{"formula": "Cs1 Rb1 Se1 Te1", "sg": "P3m1", "xc": "MGGAC", "conduction-band effective mass [mₑ]": 0.38}
{"formula": "CuInSe2 (copper indium selenide)", "sg": "R3m", "measured": "CuInSe2 (I-42d): formation enthalpy = -200 kJ/mol", "xc": "TM", "remark": "doubtful: it includes the strain energy of another functional's geometry", "formation energy per atom [eV/atom]": -0.31}
{"formula": "Hg1 Mg1 P4 Pb2", "sg": "I-4", "xc": "HSE", "conduction-band effective mass [mₑ]": 0.03}
{"formula": "ordered Ga2Te2.5S0.5", "sg": "Cm", "xc": "GGA-PBEsol", "conduction-band effective mass [mₑ]": 0.28}
{"formula": "Li2 O6 Si1 Te1", "sg": "R3", "xc": "r²SCAN+rVV10", "formation energy per atom [eV/atom]": -2.10}
{"formula": "Ge1 Nb1 Ta1", "sg": "Fmmm", "xc": "optB86b-vdW", "average volume per atom [A^3/atom]": 16.8}
{"formula": "Ag1 Co4 Nb1", "sg": "F-43m", "xc": "HSE", "remark": "doubtful: the run may have ended in a false, metastable or unconverged electronic or spin state", "min. optical phonon freq. at Γ (imag. as negative) [1/cm]": -247.9}
{"formula": "Li2MgZnH6", "sg": "R3", "xc": "r²SCAN+D3(BJ)", "static dielectric constant κ": 13.2}